Calculated properties

1. reduced-density amorphous InGaZnO4 (ρ = 5.24 g cm⁻³), O atom (bonded to 2 Ga and 1 Zn; 3.45 Å from the defect) at an O vacancy (charge +2; the missing O was bonded to 2 Ga and 1 Zn; nearest metals Ga at 1.8 Å, Ga at 2.0 Å, Zn at 2.3 Å, Zn at 3.0 Å and Zn at 3.7 Å): HSE06 on r²SCAN geometries (remark: such values missed their lab check; a learned potential made the glass; includes a lasting rearrangement of the glass) ¹⁷O QCC (C_Q) -5.55 MHz
2. O vacancy near the interface, SiO2 on Si3N4, 0.4 Å into the amorphous Si3N4 from interface 2, at a site bonded to 2 Si: DFT (r2SCAN) (remark: one site in one model; shallow levels aren't counted) thermodynamically stable charge state for all Fermi levels in the gap of amorphous Si3N4 0.00 e